Computed values

[rev-vdW-DF2] hydrogen adatom on (CH3)3CN-precovered molybdenum (110) (1.7 × 10¹⁴ (CH3)3CN per cm²), surface cell area 1.75 nm² (remark: this method missed its lab check on clean surfaces): ΔE_form, H2(g) reference = -0.76 eV
[rev-vdW-DF2] Mo(HCl)NCl2(ads) on β-Mo2N(001) (Mo/N-term.) (remark: this method missed its lab check; a bond is so stretched that an adsorbate may be little more than its pieces): formation energy referenced to solid Mo and gas-phase HCl, NH3 and H2 = -3.41 eV
[r²SCAN] oxygen interstitial (O_i) in amorphous Ga-Zn oxide with Ga:Zn = 1:2, site that forms a peroxide in charge state 0, with one O bonded to Ga at 1.95 Å and Zn at 2.07 and 2.25 Å and the other to Zn at 2.07 and 2.09 Å, EF at the CBM, referenced to ½O2 (remark: a learned potential made the glass; not checked against measurements, and a related check on crystals missed; one site in one model): formation energy of the defect in the 0 charge state = 0.60 eV, formation energy of the defect in the -2 charge state = -1.86 eV
[r2SCAN+rVV10//rev-vdW-DF2] CH3CCHCCH2 adsorbed on Al-terminated RuAl(100) (remark: the same calculation in rev-vdW-DF2 missed its lab check): formation energy referenced to gas-phase CH4 and H2 = 5.97 eV
[rev-vdW-DF2] Cp adsorbed on Si-terminated CoSi2(111) precovered with 2.0 Co(Cp) per nm², 1.49 nm² cell (remark: this method missed its lab check on clean surfaces): formation energy referenced to gas-phase CH4 and H2 = 5.76 eV
[RPBE//rev-vdW-DF2] Cp adsorbed on Al/Ni-terminated NiAl(110) precovered with 2.4 Ni(Cp) per nm², surface cell area 1.64 nm² (remark: the same calculation in rev-vdW-DF2 missed its lab check on clean surfaces): formation energy referenced to gas-phase CH4 and H2 = 8.33 eV
[HSE] nitrogen vacancy (V_N) in the vicinity of the Si2N2O/Si(001) interface, 4.6 Å into the a-Si2N2O layer from interface 2, bonded to 3 Si, EF at EV(Si), reference: N2 molecules (remark: one site in one model; not checked against measurements): formation energy, charge state +1 = 0.97 eV, formation energy, charge state 0 = 2.88 eV, formation energy, charge state -1 = 3.71 eV
[r²SCAN] N occupying the oxygen site in underdense a-InGaZnO4 (ρ = 4.75 g cm⁻³), O site coordinated by one Ga (1.88 Å), one Zn (2.01 Å) and two In (2.26, 2.45 Å) in the pristine host, Fermi level at CBM, relative to ½N2 and ½O2 (remark: a learned potential made the glass; not checked against measurements, and a related check on crystals missed; one site in one model): formation energy of the defect in the +1 charge state = 4.75 eV, formation energy of the defect in the -1 charge state = 3.46 eV
[r2SCAN+rVV10//rev-vdW-DF2] adsorbed CH3C(CH3)NCCH2 on Ni/Si-terminated NiSi(111) (remark: the same calculation in rev-vdW-DF2 missed its lab check): formation energy relative to CH4(g), NH3(g) and H2(g) = 4.55 eV
[rev-vdW-DF2] CH on the (0001) surface of ruthenium precovered with 3.9 nitrogen atoms per nm², surface cell area 1.02 nm² (remark: this method missed its lab check on clean surfaces; the search may have missed a lower arrangement of the layer): formation energy referenced to gas-phase CH4 and H2 = 0.97 eV, change in E_ads with respect to the pristine surface (positive = less strongly bound) = 0.54 eV
[RPBE//rev-vdW-DF2] Rh(111) with adsorbed RhHCl2 (remark: the same calculation in rev-vdW-DF2 missed its lab check): ΔEf (vs. Rh(s), HCl(g), H2(g)) = -0.66 eV
[HSE] fluorine interstitial (F_i) in amorphous In-Ga oxide with In:Ga = 3:1, site of a twofold-coordinated fluoride anion at charge -1, F–In distances of 2.07 and 2.08 Å, Fermi energy at the conduction band edge, with respect to ½F2 (remark: a learned potential made the glass; not checked against measurements; one site in one model): formation energy of the defect in the -1 charge state = -2.70 eV
[r2SCAN+rVV10//rev-vdW-DF2] O adatom on Ir(111) precovered with 11.6 F atoms per nm², surface cell area 1.03 nm² (remark: the same calculation in rev-vdW-DF2 missed its lab check on clean surfaces): formation energy referenced to gas-phase H2O and H2 = 0.62 eV, change in E_ads with respect to the pristine surface (positive = less strongly bound) = 0.20 eV
[r²SCAN] interstitial O in amorphous In-Ga-Zn oxide (In:Ga:Zn = 1:3:2), at a site where it rests at charge 0 as a peroxide ion, with O bonded to Ga at 1.87 Å, Zn at 2.06 Å, Zn at 2.44 Å, and O bonded to Zn at 1.94 Å, Zn at 1.99 Å, Fermi level at the conduction band minimum, against ½O2 (remark: a learned potential made the glass; not checked against measurements, and a related check on crystals missed; a single hole may be bound too weakly; one site in one model): formation energy of the defect in the -1 charge state = 0.25 eV
[RPBE//rev-vdW-DF2] Ir(CO)3 adsorbed on Si-terminated IrSi(011) (axes b < a < c) (remark: the same calculation in rev-vdW-DF2 missed its lab check): formation energy referenced to solid Ir and gas-phase CH4, H2O and H2 = 4.88 eV
[HSE] an O vacancy near the interface of HfO2 on Si(001), 1.0 Å into the amorphous HfO2 from interface 2, the lower (001) face of Si against HfO2, at a site bonded to 1 Hf + 1 Si, Fermi level at the VBM of Si, against O2 molecules (remark: one site in one model; not checked against measurements): formation energy, charge state +1 = 5.05 eV, formation energy, charge state 0 = 5.09 eV